Computed values

Formula	System	Method	Remark	Total energy minus that of the bulk rutile (P42/mnm) phase [meV per cation]
free-standing rutile (P42/mnm) TiO2(001) slab with 12 cation layers	clean slab	r2SCAN+rVV10	not checked against measurements; these methods wrongly put other TiO2 phases below rutile	369.5